formula	space group	theory	remark	formation energy [eV per atom]
AgCs3F4	Immm, #71	LDA	-	-2.40
Mg2Ag6B	Fm-3m	BEEF-vdW	-	0.14
NiV3Ta2	R-3m, #166	rSCAN	doubtful: it includes the strain energy of another functional's geometry	-0.15
K3SeO4H	P-43m, #215	MACE-MPA-0 (machine-learned potential)	-	-1.26